Computed values

formula  case  theory  remark  result
amorphous InGaZnO_x (In/Ga/Zn molar ratio 1/2/1)  O atom (bonded to 2 In and 2 Ga at 1.83 to 2.59 Å), non-defective cell, melt-quench realization 5  r2SCAN with semicore states  such values missed their lab check; a learned potential made the glass  ¹⁷O quadrupolar coupling constant C_Q 3.30 MHz
amorphous In-Ga-Zn oxide (In:Ga:Zn = 5:1:6)  O atom (bonded to 2 In and 1 Zn; 3.71 Å from the defect) at an O vacancy (charge 0; the missing O was bonded to 1 In and 3 Zn; nearest metals In at 1.8 Å, Zn at 1.9 Å, Zn at 2.1 Å, Zn at 2.7 Å and Zn at 3.7 Å)  r²SCAN  such values missed their lab check; a learned potential made the glass; the sign means little, as η is near 1  ¹⁷O quadrupolar coupling constant C_Q -4.66 MHz; EFG asymmetry parameter η 0.92
amorphous InGaZnO_x (In/Ga/Zn molar ratio 5/1/3)  O atom (bonded to 3 In and 1 Zn; 3.61 Å from the defect) at an O vacancy (charge +2; the missing O was bonded to 2 In and 2 Zn; nearest metals In at 2.3 Å, In at 2.5 Å, Zn at 2.5 Å, Zn at 2.7 Å and Zn at 2.8 Å)  r²SCAN  such values missed their lab check; a learned potential made the glass; includes a lasting rearrangement of the glass  ¹⁷O quadrupolar coupling constant C_Q 2.72 MHz; EFG asymmetry parameter η 0.64
amorphous Ga-Zn-O with Ga:Zn = 1:5  O atom (bonded to 4 Zn; 3.18 Å from the defect) at an O vacancy holding two H (charge +2; as one H on metal and a hydroxyl; the missing O was bonded to 2 Ga and 1 Zn; nearest metals Ga at 1.7 Å, Zn at 2.0 Å, Ga at 2.9 Å, Zn at 3.0 Å and Ga at 3.3 Å)  r²SCAN  such values missed their lab check; a learned potential made the glass  ¹⁷O quadrupolar coupling constant C_Q 2.24 MHz; EFG asymmetry parameter η 0.37
amorphous InGaZnO_x (In/Ga/Zn molar ratio 1/1/4)  O atom (bonded to 1 In, 1 Ga and 2 Zn; 3.07 Å from the defect) at an O vacancy (charge +2; the missing O was bonded to 1 Ga and 2 Zn; nearest metals Zn at 2.1 Å, Zn at 2.3 Å, Ga at 2.9 Å, Zn at 3.1 Å and Zn at 3.2 Å)  LAK on r2SCAN geometries  such values missed their lab check; a learned potential made the glass  ¹⁷O quadrupolar coupling constant C_Q 4.10 MHz
amorphous Ga-Zn-O with Ga:Zn = 2:1  O atom (bonded to 2 Ga and 1 Zn; 3.58 Å from the defect) at an O vacancy holding one H (charge +1; as H on metal; the missing O was bonded to 2 Ga and 1 Zn; nearest metals Ga at 1.6 Å, Zn at 2.4 Å, Ga at 2.4 Å, Ga at 3.1 Å and Ga at 3.1 Å)  HSE06 on r2SCAN geometries  such values missed their lab check; a learned potential made the glass  ¹⁷O quadrupolar coupling constant C_Q 5.87 MHz
amorphous Ga-Zn-O with Ga:Zn = 1:1  O atom (of a hydroxyl; neighbours Ga at 1.98 Å (which has 5 O), Zn at 1.98 Å (4 O), Zn at 2.00 Å (4 O); H at 1.019 Å; 1.02 Å from the defect) at interstitial H (charge +1; as a hydroxyl; nearest metals Zn at 2.3 Å, Ga at 2.3 Å, Zn at 2.4 Å, Ga at 2.6 Å and Ga at 2.6 Å)  HSE06 on r2SCAN geometries  such values missed their lab check; a learned potential made the glass  ¹⁷O quadrupolar coupling constant C_Q -2.73 MHz; EFG asymmetry parameter η 0.21
amorphous In-Ga oxide (In:Ga = 1:5)  O atom (bonded to 1 In and 2 Ga; 3.64 Å from the defect) (the higher in coupling of 2 such) at interstitial H (charge -1; as a hydroxyl; nearest metals Ga at 2.2 Å, In at 2.6 Å, Ga at 2.8 Å, Ga at 2.8 Å and Ga at 3.1 Å)  HSE06 on r2SCAN geometries  such values missed their lab check; a learned potential made the glass; metals trap two of the electrons, and in HSE06 such forms are almost never as stable as charge +1; includes a lasting rearrangement of the glass  ¹⁷O quadrupolar coupling constant C_Q 6.69 MHz
a-InGaZnO₄  O atom (bonded to 2 In and 2 Zn; 3.32 Å from the defect) at interstitial H (charge +1; as a hydroxyl; nearest metals In at 2.5 Å, Zn at 2.5 Å, Zn at 2.5 Å, Ga at 2.8 Å and Zn at 3.1 Å)  r²SCAN  such values missed their lab check; a learned potential made the glass  ¹⁷O quadrupolar coupling constant C_Q 0.78 MHz; EFG asymmetry parameter η 0.54
amorphous In-Zn-O with In:Zn = 2:1  O atom (bonded to 4 In; 3.82 Å from the defect) at an O vacancy (charge +2; the missing O was bonded to 3 In; nearest metals In at 2.3 Å, In at 2.3 Å, In at 2.4 Å, Zn at 3.1 Å and In at 3.6 Å)  HSE06 on r2SCAN geometries  such values missed their lab check; a learned potential made the glass  ¹⁷O quadrupolar coupling constant C_Q -0.51 MHz
amorphous InGaZnO_x (In/Ga/Zn molar ratio 2/3/1)  O atom (bonded to 1 In, 1 Ga and 2 Zn; 1.61 Å from the defect) at interstitial H (charge +1; as a hydroxyl; nearest metals Zn at 2.3 Å, Zn at 2.4 Å, Ga at 2.4 Å, Ga at 2.5 Å and In at 3.0 Å)  LAK on r2SCAN geometries  such values missed their lab check; a learned potential made the glass  ¹⁷O quadrupolar coupling constant C_Q 2.31 MHz
amorphous InGaZnO_x (In/Ga/Zn molar ratio 3/2/1)  O atom (bonded to 2 Ga and 1 Zn at 1.81 to 1.95 Å), non-defective cell, melt-quench realization 7  LAK on r2SCAN geometries  such values missed their lab check; a learned potential made the glass  ¹⁷O quadrupolar coupling constant C_Q 4.48 MHz
amorphous In-Ga oxide (In:Ga = 1:2)  O atom (bonded to 1 In and 3 Ga; 3.24 Å from the defect) at an O vacancy (charge 0; the missing O was bonded to 1 In and 2 Ga; nearest metals Ga at 1.2 Å, In at 2.2 Å, Ga at 2.6 Å, Ga at 2.8 Å and Ga at 3.5 Å)  LAK on r2SCAN geometries  such values missed their lab check; a learned potential made the glass  ¹⁷O quadrupolar coupling constant C_Q 1.89 MHz
amorphous Ga-Zn-O with Ga:Zn = 1:2  O atom (bonded to 1 Ga and 2 Zn at 1.82 to 1.97 Å), non-defective cell, melt-quench realization 6  r2SCAN with semicore states  such values missed their lab check; a learned potential made the glass  ¹⁷O quadrupolar coupling constant C_Q 3.80 MHz
amorphous Ga-Zn-O with Ga:Zn = 5:1  O atom (bonded to 2 Ga and 1 Zn; 2.69 Å from the defect) at an O vacancy holding one H (charge +1; as H on metal; the missing O was bonded to 2 Ga and 1 Zn; nearest metals Ga at 1.6 Å, Zn at 2.3 Å, Ga at 2.8 Å, Ga at 2.8 Å and Ga at 3.2 Å)  LAK on r2SCAN geometries  such values missed their lab check; a learned potential made the glass  ¹⁷O quadrupolar coupling constant C_Q 4.50 MHz
amorphous In-Ga oxide (In:Ga = 3:1)  O atom (bonded to 3 In and 1 Ga at 1.98 to 2.48 Å), defect-free, quenched sample 7  LAK on r2SCAN geometries  such values missed their lab check; a learned potential made the glass  ¹⁷O quadrupolar coupling constant C_Q -3.94 MHz
amorphous In-Ga-Zn oxide (In:Ga:Zn = 3:1:1)  O atom (bonded to 2 In, 1 Ga and 1 Zn at 1.93 to 2.34 Å), defect-free, quenched sample 7  r2SCAN with semicore states  such values missed their lab check; a learned potential made the glass  ¹⁷O quadrupolar coupling constant C_Q 2.39 MHz
amorphous In-Zn-O with In:Zn = 1:3  O atom (bonded to 2 In and 1 Zn; to 3 In and 1 Zn without the defect; 2.91 Å from the defect) at an O vacancy holding two H (charge +2; as one H on metal and a hydroxyl; the missing O was bonded to 1 In and 3 Zn; nearest metals In at 1.9 Å, Zn at 2.2 Å, Zn at 2.2 Å, Zn at 2.3 Å and In at 3.3 Å)  r²SCAN  such values missed their lab check; a learned potential made the glass  ¹⁷O quadrupolar coupling constant C_Q -2.41 MHz; EFG asymmetry parameter η 0.57
amorphous InGaZnO_x (In/Ga/Zn molar ratio 1/4/1)  O atom (bonded to 1 In and 2 Ga; 3.73 Å from the defect) at interstitial H (charge -1; as a hydroxyl; nearest metals Ga at 2.4 Å, Zn at 2.5 Å, Ga at 2.8 Å, In at 2.8 Å and Zn at 3.0 Å)  r²SCAN  such values missed their lab check; a learned potential made the glass; metals trap two of the electrons, and in HSE06 such forms are almost never as stable as charge +1  ¹⁷O quadrupolar coupling constant C_Q 5.24 MHz; EFG asymmetry parameter η 0.23
amorphous In-Zn-O with In:Zn = 1:5  O atom (bonded to 4 Zn at 1.92 to 2.11 Å), non-defective cell, melt-quench realization 4  LAK on r2SCAN geometries  such values missed their lab check; a learned potential made the glass  ¹⁷O quadrupolar coupling constant C_Q -1.91 MHz
amorphous In-Ga-O with In:Ga = 2:1  O atom (bonded to 4 In; 2.32 Å from the defect) at interstitial H (charge +1; as a hydroxyl; nearest metals In at 2.3 Å, In at 2.5 Å, In at 2.8 Å, In at 2.8 Å and In at 2.8 Å)  r²SCAN  such values missed their lab check; a learned potential made the glass  ¹⁷O quadrupolar coupling constant C_Q -2.51 MHz; EFG asymmetry parameter η 0.64
a-Ga₂O₃  O atom (bonded to 3 Ga; 3.70 Å from the defect) at interstitial H (charge -1; as a hydroxyl; nearest metals Ga at 2.4 Å, Ga at 2.4 Å, Ga at 2.9 Å, Ga at 3.3 Å and Ga at 3.4 Å)  HSE06 on r2SCAN geometries  such values missed their lab check; a learned potential made the glass; metals trap two of the electrons; includes a lasting rearrangement of the glass  ¹⁷O quadrupolar coupling constant C_Q 6.11 MHz
amorphous InGaZnO_x (In/Ga/Zn molar ratio 2/1/3)  O atom (bonded to 2 In and 1 Ga at 1.92 to 2.11 Å), non-defective cell, melt-quench realization 7  r2SCAN with semicore states  such values missed their lab check; a learned potential made the glass  ¹⁷O quadrupolar coupling constant C_Q 6.05 MHz
amorphous In-Ga oxide (In:Ga = 1:1)  O atom (bonded to 1 In and 2 Ga; 3.69 Å from the defect) at interstitial H (charge -1; as a hydroxyl; nearest metals Ga at 2.6 Å, In at 2.7 Å, In at 2.9 Å, In at 2.9 Å and Ga at 2.9 Å)  HSE06 on r2SCAN geometries  such values missed their lab check; a learned potential made the glass; metals trap two of the electrons, and in HSE06 such forms are almost never as stable as charge +1  ¹⁷O quadrupolar coupling constant C_Q 6.62 MHz